Simulation summary

[r²SCAN] Pt₃Al (P4/mbm, no. 127), Na(Pt) (site 3 of 3), with 4.17% sodium: lattice parameter a = 5.471 Å, unit cell dimension c = 7.926 Å, change in average atomic volume = 0.542 %
[r²SCAN] Hf₂Nb₂Ti₃C₇ (R3̄m, no. 166), B(C) (next to 3 Hf and 3 Nb), with 14.3% boron: lattice parameter a = 3.175 Å, unit cell dimension c = 54.34 Å, average bond length at the dopant site (6 nearest neighbors) = 2.315 Å, change in average atomic volume = 1.338 %
[r²SCAN] Ba3Ta2O8 (R-3m), W substituting for Ta, 1 in 4: lattice parameter a = 6.056 Å, unit cell dimension c = 21.38 Å, average bond length at the dopant site (4 nearest neighbors) = 1.840 Å, change in average atomic volume = -0.387 %
[r²SCAN] Ba₄Mg₃Zn (P4/mmm, no. 123): lattice parameter a = 4.227 Å, unit cell dimension c = 17.77 Å
[r²SCAN] Pt2Te3 (C2/m): lattice parameter a = 6.965 Å, b = 4.022 Å, unit cell dimension c = 17.90 Å
[r²SCAN] Sc5Pd4Si6 (Immm), Ag substituting for Pd, 25% Ag: lattice parameter a = 3.997 Å, b = 9.555 Å, unit cell dimension c = 13.20 Å, average bond length at the dopant site (11 nearest neighbors) = 2.854 Å, change in average atomic volume = 1.234 %
[r2SCAN+D3(BJ)] TaSnSSe₃ (P3m1, no. 156), Cl(S), site fraction 1/4: lattice parameter a = 3.662 Å, unit cell dimension c = 12.31 Å, average bond length at the dopant site (3 nearest neighbors) = 2.784 Å, change in average atomic volume = 1.784 %
[r²SCAN] stannite-type CZTS, Nb(Sn), site fraction 1/4: lattice parameter a = 5.416 Å, unit cell dimension c = 10.74 Å, average bond length at the dopant site (4 nearest neighbors) = 2.364 Å, change in average atomic volume = -0.656 %
[r²SCAN] Cr₉LiSi₁₇ (C2, no. 5): lattice parameter a = 13.21 Å, b = 7.597 Å, unit cell dimension c = 7.673 Å
[r2SCAN+rVV10] hexagonal GST-147 (P3̄m1, no. 164), Ir(Sb) (site 2 of 2), site fraction 1/12: lattice parameter a = 4.247 Å, unit cell dimension c = 23.72 Å, average bond length at the dopant site (6 nearest neighbors) = 2.712 Å, change in average atomic volume = -1.828 %
[r²SCAN] ZrS (P4/nmm), Ag substituting for Zr, 1 in 16: lattice parameter a = 3.598 Å, unit cell dimension c = 5.604 Å, average bond length at the dopant site (6 nearest neighbors) = 2.795 Å, change in average atomic volume = 0.824 %
[r²SCAN] SrPdSn₃ (I4mm, no. 107), Ca(Sr), site fraction 1/5: lattice parameter a = 4.801 Å, unit cell dimension c = 11.37 Å, average bond length at the dopant site (17 nearest neighbors) = 3.698 Å, change in average atomic volume = -0.554 %
[r²SCAN] Ge₇SSe₃Te₃ (Cm, no. 8), Bi(Te) (site 2 of 3), site fraction 1/12: lattice parameter a = 7.825 Å, b = 3.995 Å, unit cell dimension c = 23.07 Å, average bond length at the dopant site (6 nearest neighbors) = 3.001 Å, change in average atomic volume = 0.454 %
[r²SCAN] In2Ga6AsSb7 (P1), Sn substituting for In (site 2 of 2), 1 in 6: lattice parameter a = 4.381 Å, b = 4.381 Å, unit cell dimension c = 28.80 Å, average bond length at the dopant site (4 nearest neighbors) = 2.810 Å, change in average atomic volume = 0.598 %
[r²SCAN] Cu₂ZnGeS₂Te₂ (P1, no. 1): lattice parameter a = 5.651 Å, b = 5.646 Å, unit cell dimension c = 6.882 Å, mass density = 5.386 g/cm³, mean nearest-neighbour distance = 2.368 Å, mean interatomic distance between zinc and its 4 nearest neighbouring atoms = 2.514 Å
[r²SCAN] A15 Ta₃Au: lattice parameter a = 5.210 Å, mass density = 17.38 g/cm³, mean nearest-neighbour distance = 2.682 Å, mean interatomic distance between gold and its 12 nearest neighbouring atoms = 2.912 Å; vs experiment: a = 5.224 Å (A15)